First-principles data

Al vacancy on the Y-terminated (100) surface of C15 Al₂Y, most stable termination, unreconstructed
functional: DFT (PBEsol)
remark: the same calculation in r2SCAN missed its lab check on pure metals' adatoms; its lowest form is Y vacancy plus Y on Al's site; this ideal face wouldn't be stable in equilibrium
migration barrier (along the faster of two perpendicular surface axes): 1.22 eV
activation energy of diffusion, formation plus migration (along the faster of two perpendicular surface axes, stoichiometric crystal at 300 °C): 1.62 eV
migration barrier counted from the lowest metastable state on its path (along the faster of two perpendicular surface axes): 0.75 eV
migration barrier (along the slower of two perpendicular surface axes): 2.26 eV
activation energy of diffusion, formation plus migration (along the slower of two perpendicular surface axes, stoichiometric crystal at 300 °C): 2.67 eV
migration barrier counted from the lowest metastable state on its path (along the slower of two perpendicular surface axes): 1.79 eV

free pair of neutral silicon and thallium atoms, lowest state found, E(AB) − E(A) − E(B)
functional: scalar-relativistic ωB97M-V
remark: not checked against measurements; lacks spin-orbit coupling, which matters here
interaction energy (1 Å apart): 136.4 eV
interaction energy (1.1 Å apart): 87.04 eV
interaction energy (1.2 Å apart): 56.47 eV
interaction energy (1.3 Å apart): 37.00 eV
interaction energy (1.4 Å apart): 24.26 eV
interaction energy (1.5 Å apart): 15.75 eV